DFT results

Within GGA-PBEsol, O6SbSrV [P-1] (P-1 order with 67% unlike pairs) is found to have an onset of strong absorption (10 per μm) of 2.605 eV, a reflectance at 589 nm of 20.45 %, a refractive index at 589 nm of 2.647, an extinction coefficient at 589 nm of 0.099 and a refractive index at 193 nm of 1.895.